With TASK, we obtain for the (100) facet of orthorhombic AlGa2Sb3 [Cmc21] (19.4-Å-thick slab) a VBM depth below vacuum of 4.8 eV.
With r2SCAN+D3(BJ), we obtain for the (001) surface of CuZn2P2O8 [P-1] (12.3 Å film) a VBM depth below vacuum of 7.6 eV.